First-principles data

[TPSS] Mg6 S1 Se1 Te4 in P3: effective mass of electrons = 0.22 m_e
[MACE-MPA-0 (machine-learned potential)] K1 Na2 P1 S4 in I-42m: elastic stiffness coefficient c44 = 9.93 GPa, Poisson's ratio (Voigt–Reuss–Hill average) = 0.321, longitudinal wave velocity of the polycrystalline aggregate = 4.239 km/s, isotropic aggregate V_S = 2.178 km/s, θ_D from the mean sound velocity = 246.1 K
[DFT (PBEsol)] As1 Ga1 In1 P1 in P-4m2, +1.5% biaxial strain in the (001) plane, other dimensions held: minimum optical phonon frequency ω_min at the Γ point (imaginary modes negative) = 51.00 cm⁻¹
[HSE06 hybrid DFT] As1 In3 P2 in P3m1: calculated lowest direct bandgap = 0.528 eV
[DFT (PBE)] Co1 Ge2 Ni1 in Pmn21, -2% biaxial strain in the (001) plane: calculated electronic band gap = 0.00 eV
[PBEsol0] Al3 As4 Ga1 in P-43m: calculated lowest direct bandgap = 2.780 eV [observed: Ga0.25Al0.75As (alloy, F-43m): smallest direct gap 2.42 eV (300 K, Schottky barrier photoresponse)]
[DFT (PBE)] Al1 As6 Ga5 in C222: hole effective mass (harmonic mean over directions) = 0.071 m_e
[revPBE] calcite-type AlBO3, +3% biaxial strain in the (0001) plane: calculated electronic band gap = 5.81 eV